First-principles data

melt-quenched amorphous O0.6667Hf0.1667Si0.1667, substitutional iron impurity at the silicon site, averaged over sites; HSE06 (remark: this method missed its lab check; a learned potential made the glass); vertical CTL (-1 → -2) vs. VBM: 5.62 eV; Ec − E_vert(-1→-2): 0.32 eV; vertical CTL (-2 → -1) vs. VBM: 2.63 eV; Ec − E_vert(-2→-1): 3.31 eV; vertical CTL (-3 → -2) vs. VBM: 4.22 eV; Ec − E_vert(-3→-2): 1.74 eV
melt-quenched amorphous O0.625Al0.25Hf0.125, substitutional selenium impurity at the oxygen site, averaged over sites; HSE06 (remark: this method missed its lab check; a learned potential made the glass); vertical CTL (+2 → +1) vs. VBM: 4.86 eV; Ec − E_vert(+2→+1): 0.91 eV; vertical CTL (+1 → +2) vs. VBM: 0.29 eV; Ec − E_vert(+1→+2): 5.44 eV; vertical CTL (+1 → 0) vs. VBM: 3.61 eV; Ec − E_vert(+1→0): 2.12 eV